{"compound": "CuBaTeF", "space_group": "P4/nmm", "system": "(100)-oriented surface, t_film = 6.5 Å", "method": "MS2", "ionization energy [eV]": 2.9}
{"compound": "monoclinic GaAlO3", "space_group": "C2/m", "system": "(001) surface, 16.5 Å film", "method": "HSE06@PBE", "ionization energy [eV]": 8.1}
{"compound": "BN", "space_group": "Fmm2", "system": "two-dimensional (2D) nanosheet, 4 layers thick", "method": "DFT (PBE)", "ionization energy [eV]": 5.7}
{"compound": "ZrSiO4", "space_group": "I-4m2", "system": "(100)-oriented surface, t_film = 9.3 Å", "method": "DFT (PBEsol)", "ionization energy [eV]": 5.4}
{"compound": "TiHfO4", "space_group": "Pc", "system": "(010)-oriented surface, t_film = 9.4 Å", "method": "DFT (PBE)", "ionization energy [eV]": 7.6}
{"compound": "zinc-blende AlN", "system": "(110)-oriented surface, t_film = 6.2 Å", "method": "HSE06@PBE", "ionization energy [eV]": 6.6, "lab value": "AlN (P63mc): ionisation energy 9.5 eV (air-exposed epitaxial film, unchanged after sputter and anneal, synchrotron ARUPS)"}
{"compound": "LiP5", "space_group": "Pna21", "system": "(100) surface, 5.2 Å film", "method": "HSE06@PBE", "ionization energy [eV]": 5.0}
{"compound": "As4S3Se3", "system": "V_{S}^{×} (site 2 of 3) in a sheet, supercell size: 30 atoms", "method": "DFT (PBE)", "remark": "doubtful", "ionization energy [eV]": 5.0}